First-principles data

OV⁰ (3C-SiC host, strain in %: +1.5, −0.5, 0)
functional: ΔSCF r2SCAN with Berry-phase dipoles
Stark dipole along z: -0.526 D